orthorhombic Au2 Mn1 Pd5 (Pbam)
functional: DFT-r2SCAN
average Mn Bader charge: 1.04 e
average Pd Bader charge: -0.09 e
average Au Bader charge: -0.31 e

orthorhombic Na1 O4 Si1 Sm1 (Pnma)
functional: DFT-r2SCAN
remark: 4f levels left out
energy above hull (E_hull): 0.0 meV/atom
density: 4.58 g cm⁻³